DFT results

Calculations on the gas-phase ligand exchange Hf(N(CH3)2)3Cp + AlCl3 → Hf(N(CH3)2)2CpCl + Al(N(CH3)2)Cl2 with ωB97X-D3(BJ) yield a first reactant's reacting Hf–N bond length of 2.05 Å, a Mayer bond order of the reacting Hf-N bond in the first reactant of 1.04, a net charge on the Hf atom in reactant 1 by Hirshfeld partitioning of 0.63 e, a separation between the Al and Cl atoms of the second reactant's reacting bond of 2.07 Å, a Mayer bond order in reactant 2 of the Al–Cl bond involved in the reaction of 1.27 and a Hirshfeld charge of the aluminum atom in the second reactant of 0.54 e.

Calculations on the gas-phase ligand-exchange reaction Hf(N(CH₃)₂)4 + SiH(CH₃)₃ → HfH(N(CH₃)₂)3 + Si(CH₃)₃(N(CH₃)₂) with ωB97X-D3(BJ) yield a first reactant's reacting Hf–N bond length of 2.05 Å, a Mayer bond order of the reacting Hf-N bond in the first reactant of 1.04, a net charge on the Hf atom in reactant 1 by Hirshfeld partitioning of 0.70 e, a separation between the Si and H atoms of the second reactant's reacting bond of 1.49 Å, a Mayer bond order in reactant 2 of the Si–H bond involved in the reaction of 0.94 and a Hirshfeld charge of the silicon atom in the second reactant of 0.36 e.